Calculated properties

We ran HSE06 on r2SCAN geometries on a Ga atom (neighbours O at 1.84, 1.85 and 1.86 Å; H at 1.62 Å; nearest metal Zn at 2.97 Å; 1.62 Å from the defect) at an O vacancy holding one H (charge 0; as H on metal; the missing O was bonded to 2 In and 1 Ga; nearest metals In at 1.9 Å, Ga at 2.0 Å, In at 2.2 Å, Zn at 3.9 Å and Zn at 3.9 Å) in a-InGaZnO4 at a low density of 5.53 g/cm³ (remark: a learned potential made the glass; this form is never the stable one in HSE06) and found that its net s spin on the atom (in its PAW sphere) is 0.009 electrons, its net p spin on the atom (in its PAW sphere) is 0.023 electrons and its net d spin on the atom (in its PAW sphere) is 0.003 electrons.